Computed values

[r²SCAN+rVV10] wurtzite GaN with Si on 12.5% of the cation sites and compensating vacancies on 4.17% of the cation sites, stress-free, one quasi-random Ga40Si6N48 cell, uniform polarization reversal through the layered hexagonal structure: mean anion displacement between the two polarization states, relative to the cations = 1.262 angstrom, effective charge of an anion over its travel = -2.98 e
[PBEsol (partly with r²SCAN force constants) + T-matrix and Boltzmann transport] 3C-SiC, Si-site La, -1 charge state, 1 × 10²⁰ defects per cm³, at 300 K within the relaxation time approximation, excluding scattering by free carriers (remark: the same calculation in r2SCAN missed its lab check on dopants that give free carriers; the defect's scattering is probably a little low; may not be converged in the phonon mesh; from a small supercell, whose images affect the defect strongly): frequency up to which the spectral thermal conductivity integrates to 50% of κ_lat = 5.9 THz, phonon mean free path ℓ at which the normalised accumulated κ is 50% = 91 nm